Calculated properties

DFT-LDA gives monoclinic Ge3Sn2SiN8 in Pm (remark: doubtful: the cell and its end members may not have kept one structure) a ΔE_mix vs. P-6 Ge3Si3N8 and P-6 Ge3Sn3N8 of 48.39 meV per atom.